Calculated properties

compound & space group & system & method & remark & result \\
\hline
Ti$_{2}$Nb$_{5}$Mo & #139 & - & WC & - & density of states within about 0.4 eV of the Fermi level 1.475 states/eV per atom \\
TaNb$_{2}$Ge$_{6}$(001) surface & #21 & 20.2 Å thick film & BEEF-vdW & doubtful: it includes the strain energy of another functional's geometry & surface energy 1.72 J/m² \\